Simulation summary

formula & space group & method & result \\
\hline
BaCaMgAsP & Cmc2$_1$ & r2SCAN+rVV10 & 44 component of the elastic stiffness tensor in Voigt notation 25.2 GPa; 55 component of the elastic stiffness tensor in Voigt notation 36.2 GPa; 66 component of the elastic stiffness tensor in Voigt notation 45.8 GPa \\
La$_2$IrPt$_4$Ga$_3$ & P$\bar{4}$m2 & r2SCAN & partial DOS of La 5d states at E$_F$ per eV and La atom 0.71; partial DOS of La 4f states at E$_F$ per eV and La atom 0.10; partial DOS of Ir 5d states at E$_F$ per eV and Ir atom 1.80; partial DOS of Pt 5d states at E$_F$ per eV and Pt atom 0.37; partial DOS of Ga 4s states at E$_F$ per eV and Ga atom 0.13; partial DOS of Ga 4p states at E$_F$ per eV and Ga atom 0.39 \\
C14H8Br2O2 & P21212 & r2SCAN+rVV10 & O-site V$_{zz}$ -17.6 ×10²¹ V/m²; EFG asymmetry parameter η at the O site 0.28; abs(C$_Q$) for O 10.9 MHz; frequency of the uppermost O NQR line 3.22 MHz; Br-site V$_{zz}$ 72.5 ×10²¹ V/m²; EFG asymmetry parameter η at the Br site 0.10 \\
VWMoMn & F$\bar{4}$3m & r2SCAN & modulus of the V atomic spin moment with SO coupling 1.44 μB; modulus of the W atomic spin moment with SO coupling 0.48 μB; modulus of the Mo atomic spin moment with SO coupling 0.40 μB; modulus of the Mn atomic spin moment with SO coupling 2.47 μB; total m$_s$ (with SOC) 0.56 μB per formula unit \\